crystal  space group  case  functional  result  lab value
NiAs2O6  P-31m  -  r2SCAN  density 5.79 g/cm³; energy above competing phases -59 meV/atom; cohesive energy 4.36 eV/atom  -
tetragonal copper sulfide Cu₃S₄  P4̄, No. 81  -  PBE  density 4.02 g/cm³; energy above competing phases 68 meV/atom; cohesive energy 3.36 eV/atom; states at Fermi level 0.79 per eV per atom  -
rhombohedral intermetallic Li₃Ga₂  R3̄m, No. 166  -  PBE  density 3.49 g/cm³; energy above competing phases -6 meV/atom; cohesive energy 2.34 eV/atom; states at Fermi level 0.20 per eV per atom  -
tetragonal chromium titanium oxide CrTi₂O₆  P4₂/mnm, No. 136  -  r2SCAN+U  density 4.44 g/cm³  -
cubic cesium oxide Cs₂O  Fm3̄m, No. 225  -  r2SCAN  density 5.04 g/cm³; energy above competing phases 76 meV/atom; cohesive energy 2.44 eV/atom  Cs2O (R-3m): cohesive energy 2.58 eV per atom (heats of formation); Cs2O (anti-CdCl2 type, R-3m): density 4.6 g/cm³ (powder, directly observed, not X-ray density)
monoclinic KCN  Cc, No. 9  -  r2SCAN  density 1.60 g/cm³; energy above competing phases 123 meV/atom; cohesive energy 4.79 eV/atom  KCN (cubic, Fm-3m): density 1.55 g/cm³ (298 K)
tetragonal LaOSe  I4/mmm, No. 139  -  PBE  density 5.73 g/cm³; cohesive energy 5.89 eV/atom  -
orthorhombic intermetallic KHgTl  Pnma, No. 62  -  r2SCAN  density 7.46 g/cm³; energy above competing phases -12 meV/atom; cohesive energy 1.37 eV/atom; states at Fermi level 0.34 per eV per atom  -
Heusler Mn2VAl  Fm-3m  -  PBE  density 6.36 g/cm³; energy above competing phases -36 meV/atom; cohesive energy 4.45 eV/atom; states at Fermi level 0.75 per eV per atom  -
rhombohedral CaOCl  R3̄m, No. 166  no spin  r2SCAN+rVV10  density 2.65 g/cm³; cohesive energy 4.16 eV/atom; states at Fermi level 2.132 per eV per atom  -
Na2Ba2V3F12  P-3  -  r2SCAN+U  density 4.17 g/cm³  -
monoclinic NaAlB₂O₅  P2₁, No. 4  -  r2SCAN  density 2.51 g/cm³; energy above competing phases 41 meV/atom; cohesive energy 6.18 eV/atom  -